Calculated properties

Formula & Symmetry & Theory & Result \\
\hline
AgZnMn4Se8 & F-43m & DFT-r2SCAN & states at the Fermi level 0.31 per eV per atom \\
SnSbP & Cm & r2SCAN+rVV10 & formation energy 0.06 eV/atom \\
C12H11IN2O & P-1 & r2SCAN+rVV10 & electrons per atom (filled shells, C 2p) 2.7; band centre from the valence band top (filled shells, C 2p) -4.89 eV; electrons per atom (filled shells, H 1s) 0.7; band centre from the valence band top (filled shells, H 1s) -5.39 eV; electrons per atom (filled shells, O 2p) 4.7; band centre from the valence band top (filled shells, O 2p) -2.80 eV \\
Cs3AgCa2F9 & C2/m & r2SCAN shifted to the HSE06 gap & calculated onset above band gap 1.71 eV; onset of direct absorption at 10 per μm 4.87 eV; direct absorption at 589 nm 0.00 per μm; efficiency of an ideal solar cell 0.5 μm thick by direct absorption 0.9 % \\